Computed values

tetragonal dimolybdenum nitride
functional: r2SCAN+DMFT at 600 K, paramagnetic
m*/m_band (DMFT): 1.13
γ_DMFT per f.u.: 5.2 mJ/(mol K²)
instantaneous local moment (DFT+DMFT): 1.717 Bohr magnetons
long-time local moment from DMFT: 0.09 Bohr magnetons
energy gap from paramagnetic DMFT: 0.0 eV
experiment: Mo2N (phase not stated): band gap 0 eV (a metal, no gap)